Computed values

orthorhombic B4 K6 Nb3 O24 Ta3 in Pmc21 was studied in HSE06, where its calculated Eg (direct) equals 3.95 eV and its calculated band-gap energy (incl. SOC) equals 3.78 eV.
Within HSE06, MgCdZnAs2 in I41/acd is found to have a calculated Eg (direct) of 1.10 eV.
BaAgHSe in P4/nmm was studied in r2SCAN, where its calculated Eg (direct) equals 1.87 eV.
Within PBEsol, hexagonal K1 Mg1 O4 P1 in P63 is found to have a calculated Eg (direct) of 4.70 eV.
Within HSE06, triclinic Si2 Te3 in P1 is found to have a calculated Eg (direct) of 2.60 eV, a ρ of 3.86 g cm⁻³ and an energy above the convex hull of competing phases of -39 meV atom⁻¹. In the lab, Si2 Te3 (P-31c) shows a density of 4.39 g/cm³. In the lab, Si2 Te3 (hexagonal, P-31c) shows a band gap of 1.89 eV.
Within HSE06, trigonal Ca1 Li2 S4 Si4 in P-3m1 is found to have a calculated Eg (direct) of 1.56 eV.
Within HSE06, rhombohedral C1 O2 in R-3m is found to have a calculated Eg (direct) of 9.43 eV.
HgCd3GeTe6 in P-421m was studied in HSE06, where its calculated Eg (direct) equals 1.44 eV, its calculated band-gap energy (incl. SOC) equals 1.12 eV, its ρ equals 5.87 g cm⁻³ and its energy above the convex hull of competing phases equals 13 meV atom⁻¹.
alpha-Zn3P2 in P42/nmc was studied in HSE06, where its calculated Eg (direct) equals 1.17 eV, its ρ equals 4.58 g cm⁻³ and its energy above the convex hull of competing phases equals -80 meV atom⁻¹. When it is measured, the band gap is 1.5 eV (tetragonal, direct) and the density is 4.55 g/cm³ (tetragonal, 286 K).
Within HSE06, monoclinic Mg1 O3 Pt1 in C2/m is found to have a calculated Eg (direct) of 3.56 eV.
RbNbTe2 in P63/mmc was studied in HSE06, where its calculated Eg (direct) equals 1.03 eV.
AlGeO3 in P63/mcm was studied in HSE06, where its calculated Eg (direct) equals 5.03 eV, its ρ equals 4.21 g cm⁻³ and its energy above the convex hull of competing phases equals 7 meV atom⁻¹.